Calculated properties

Q: What does r²SCAN give for Y2TaPt4Si3 in P-4m2?
A: The Fermi-level DOS including spin-orbit effects is 0.52 per eV per atom and the binding energy per atom relative to free atoms (SOC included) is 6.10 eV/atom.

Task: estimate the r²SCAN result for Sc3Pt3Zn2 in P63/mcm.
Answer: Fermi-level DOS including spin-orbit effects 0.61 per eV per atom and binding energy per atom relative to free atoms (SOC included) 4.79 eV/atom

Q: What does r²SCAN give for Li4Pt3Si in R32?
A: The Fermi-level DOS including spin-orbit effects is 0.25 per eV per atom and the binding energy per atom relative to free atoms (SOC included) is 4.03 eV/atom.

Task: estimate the r²SCAN result for PdCu5Au6 in Cmmm.
Answer: Fermi-level DOS including spin-orbit effects 0.30 per eV per atom

Q: What does r²SCAN give for CaNi3PtB in P6/mmm?
A: The Fermi-level DOS including spin-orbit effects is 0.38 per eV per atom and the binding energy per atom relative to free atoms (SOC included) is 4.97 eV/atom.

Q: What does r²SCAN give for Y2CoIr4Si3 in P-4m2?
A: The Fermi-level DOS including spin-orbit effects is 0.48 per eV per atom and the binding energy per atom relative to free atoms (SOC included) is 6.22 eV/atom.

Q: What does r²SCAN give for Mg2PdBi in P4/mmm?
A: The Fermi-level DOS including spin-orbit effects is 0.38 per eV per atom.

Task: estimate the r²SCAN result for FeCoIr3 in R3m.
Answer: Fermi-level DOS including spin-orbit effects 0.97 per eV per atom and binding energy per atom relative to free atoms (SOC included) 5.70 eV/atom

Task: estimate the r²SCAN result for SrPt2InSn in P4/nmm.
Answer: Fermi-level DOS including spin-orbit effects 0.53 per eV per atom

Q: What does r²SCAN give for PdPtBi2 in P-3m1?
A: The Fermi-level DOS including spin-orbit effects is 0.49 per eV per atom.

Q: What does r²SCAN give for YUAsO in P4/nmm?
A: The Fermi-level DOS including spin-orbit effects is 0.57 per eV per atom.

Q: What does r²SCAN give for La6NiSn2 in Fm-3m?
A: The Fermi-level DOS including spin-orbit effects is 0.87 per eV per atom.